Calculations on O vacancy in the vicinity of the a-SiO₂/a-Al₂O₃ interface (2.6 Å into the amorphous Al2O3 from interface 1) with TASK (remark: one site in one model; a metastable level in HSE06; includes a wider rearrangement of the stack; a lower structure may be missing; the same calculation in HSE06 missed its lab check) yield an E(+2/+1) − EV, with EV of amorphous Al₂O₃ of 3.58 eV.